Compound, Functional, Emission energy Eem [eV]
(Lu₁₀Ca₂)(Al₄Hf₂Sc₂)(Al₁₂)O₄₈:Ce garnet, ΔSCF with PBEsol, 2.635